CaTiF6 (C2/m) by r2SCAN meta-GGA → average Bader charge of Ca 1.73 e, average Bader charge of Ti 2.58 e, average Bader charge of F -0.72 e
trigonal Hg3SiS2F6 (P-3m1, #164) by r2SCAN+rVV10 → calculated VBM–CBM gap 3.40 eV